{"compound": "monoclinic C₁₀H₁₃BrO₂", "space_group": "P2₁", "method": "r2SCAN+rVV10", "per-atom electron population of the occupied C(2p) states": 2.8, "barycentre of the filled part of the C 2p band referenced to the valence band edge E_v [eV]": -4.74, "per-atom electron population of the occupied H(1s) states": 0.7, "barycentre of the filled part of the H 1s band referenced to the valence band edge E_v [eV]": -5.27, "per-atom electron population of the occupied O(2p) states": 4.5, "barycentre of the filled part of the O 2p band referenced to the valence band edge E_v [eV]": -3.21}
{"compound": "rhombohedral La₇Br₁₂Cl", "space_group": "R-3", "method": "r2SCAN+rVV10", "per-atom electron population of the occupied Cl(3p) states": 4.8, "barycentre of the filled part of the Cl 3p band referenced to the valence band edge E_v [eV]": -7.85}
{"compound": "V5Mo6Mn", "space_group": "Immm", "method": "DFT-r2SCAN", "per-atom electron population of the occupied V(3d) states": 3.9, "E_F-referenced center of mass of the occupied V 3d partial DOS [eV]": -1.76, "per-atom electron population of the occupied Mo(4d) states": 5.3, "E_F-referenced center of mass of the occupied Mo 4d partial DOS [eV]": -2.38, "per-atom electron population of the occupied Mn(3d) states": 5.8, "E_F-referenced center of mass of the occupied Mn 3d partial DOS [eV]": -2.11}
{"compound": "alpha-europium(III) molybdate", "method": "DFT-r2SCAN", "per-atom electron population of the occupied Eu(5d) states": 1.1, "barycentre of the filled part of the Eu 5d band referenced to the valence band edge E_v [eV]": -3.08, "per-atom electron population of the occupied Eu(4f) states": 6.2, "barycentre of the filled part of the Eu 4f band referenced to the valence band edge E_v [eV]": -0.91, "per-atom electron population of the occupied Mo(4d) states": 3.4, "barycentre of the filled part of the Mo 4d band referenced to the valence band edge E_v [eV]": -3.88}
{"compound": "monoclinic BiTeSe", "space_group": "C2/m", "method": "r2SCAN+rVV10", "per-atom electron population of the occupied Bi(6s) states": 1.9, "barycentre of the filled part of the Bi 6s band referenced to the valence band edge E_v [eV]": -10.66, "per-atom electron population of the occupied Bi(6p) states": 2.5, "per-atom electron population of the occupied Te(5s) states": 1.9, "barycentre of the filled part of the Te 5s band referenced to the valence band edge E_v [eV]": -10.98, "per-atom electron population of the occupied Te(5p) states": 4.2}
{"compound": "HoGa6", "space_group": "P4/nbm", "method": "DFT-r2SCAN", "per-atom electron population of the occupied Ho(5d) states": 2.2, "E_F-referenced center of mass of the occupied Ho 5d partial DOS [eV]": -2.65, "per-atom electron population of the occupied Ga(4s) states": 1.0, "E_F-referenced center of mass of the occupied Ga 4s partial DOS [eV]": -6.55, "per-atom electron population of the occupied Ga(4p) states": 2.0, "E_F-referenced center of mass of the occupied Ga 4p partial DOS [eV]": -3.94}
{"compound": "orthorhombic yttrium nickel germanide (Y₄Ni₃Ge₈)", "space_group": "Pmm2", "method": "DFT-r2SCAN", "per-atom electron population of the occupied Ge(4p) states": 2.9, "E_F-referenced center of mass of the occupied Ge 4p partial DOS [eV]": -3.44}
{"compound": "tetragonal intermetallic MnCoGa₂", "space_group": "I4/mmm", "method": "DFT-r2SCAN", "per-atom electron population of the occupied Mn(3d) states": 5.7, "E_F-referenced center of mass of the occupied Mn 3d partial DOS [eV]": -3.07, "per-atom electron population of the occupied Co(3d) states": 7.9, "E_F-referenced center of mass of the occupied Co 3d partial DOS [eV]": -2.09, "per-atom electron population of the occupied Ga(4s) states": 1.1, "E_F-referenced center of mass of the occupied Ga 4s partial DOS [eV]": -7.69}